Calculated properties

compound, symmetry, method, density of states within about 0.2 eV of the Fermi level [states/eV per atom], spin polarisation near the Fermi level [%], largest spin moment on one atom [μB], observed
tetrairon nitride, "Pm-3m, cubic", r2SCAN, 0.564, -69.25, 3.056, "ordered moment = 2 μB (for Fe, face-centre site)"